Calculated properties

Crystal  Symmetry  Theory  Calculated absorption onset relative to the band gap [eV]  Direct absorption edge (α = 10 μm⁻¹) [eV]  589 nm absorption coefficient due to k-conserving transitions [per μm]  Theoretical maximum power conversion efficiency of a 0.5 μm thick solar cell from direct absorption [%]
Na$_{2}$LiSb  P6$_{3}$/mmc, no. 194  r2SCAN+rVV10 shifted to the HSE06 gap  0.10  2.40  3.5  28.4
rhombohedral K2CeI6  R-3  r2SCAN+rVV10 shifted to the HSE06 gap  0.26  2.30  0.043  15.8
CsBiHg$_{2}$S$_{4}$  I222, no. 23  r2SCAN shifted to the HSE06 gap + SOC  0.08  2.16  8.3  24.6
WMo3Se8  P-6m2  r2SCAN shifted to the HSE06 gap + SOC  0.36  2.04  12  22.1
NaMgP  P4/nmm, no. 129  r2SCAN shifted to the HSE06 gap  0.01  3.39  0.00  13.2
Na2Au2UTe4  C2/m  r2SCAN+rVV10 shifted to the HSE06 gap  0.15  1.73  19  23.9
CsIn$_{5}$Br$_{6}$  C2/m, no. 12  r2SCAN+rVV10 shifted to the HSE06 gap  0.26  3.04  0.00  13.5
AgBSe$_{2}$  P2$_{1}$, no. 4  r2SCAN+rVV10 shifted to the HSE06 gap  0.45  2.79  0.92  20.3
RbCuWS4  P21/m  r2SCAN+rVV10 shifted to the HSE06 gap  0.43  2.84  0.00  9.1
Ba$_{5}$Bi$_{5}$O$_{13}$  C2, no. 5  r2SCAN shifted to the HSE06 gap  0.02  2.62  6.9  30.0
ZnCrSF$_{5}$  P1, no. 1  r2SCAN+U shifted to the HSE06 gap  0.11  3.53  0.00  2.8
Hf2ZrPd4Sb4  I-42m  r2SCAN shifted to the HSE06 gap  0.40  1.72  33  20.2
CdGaAlSe4  I-4  r2SCAN+rVV10 shifted to the HSE06 gap  0.04  3.58  0.00  8.3
RbFeS$_{2}$  Immm, no. 71  r2SCAN+rVV10 shifted to the HSE06 gap  0.18  2.84  0.00  9.8
monoclinic Sr4BiAsI2  P2/m  r2SCAN+rVV10 shifted to the HSE06 gap  0.32  2.41  4.6  24.7
Sr$_{3}$MnTiO$_{7}$  I4mm, no. 107  r2SCAN+U shifted to the HSE06 gap  0.35  3.08  0.012  13.2